DFT results

Crystal	Space group	Theory	Remark	Energy relative to the Pna21 ordering [meV/atom]
ZnSnN2	Pm, No. 6	rev-vdW-DF2	doubtful: it includes the strain energy of another functional's geometry	91.88